Simulation summary

crystal & symmetry & method & mean distance from Sn to its 2 nearest neighbours [Å] \\
\hline
Sn2PbZnSeTe3 & Amm2 & DFT-r2SCAN & 2.925 \\
SnSTe & P21/c & r2SCAN+D3(BJ) & 2.440 \\
Ge2Sn4SiC & Amm2 & DFT-r2SCAN & 2.521 \\